Calculated properties

Formula  System  Method  Remark  Kinetic energy of the scattered H [eV]  Reflected H energy as a percentage of its incident energy [%]  Final polar angle of the scattered H atom relative to the surface normal [°]  Angle between the incoming and outgoing velocity vectors of the reflected hydrogen [°]
bare amorphous Al2O3  one impact of a neutral 5 eV H atom, incident along the normal, on a line that passes 0.79 Å from O 0.6 Å below the top and 0.88 Å from Al 1.2 Å below the top, slab at 0 K  r²SCAN molecular dynamics  not checked against measurements; one trajectory, not a mean; a learned potential made the glass  3.72  74.5  54  126